DFT results

| Formula | Symmetry | Theory | Remark | E_form [eV per atom] |
|---|---|---|---|---|
| 1T-TiSe2 | P-3m1 | PET-MAD-S 1.6 (machine-learned potential) | doubtful: it includes the strain energy of another functional's geometry | -1.3 |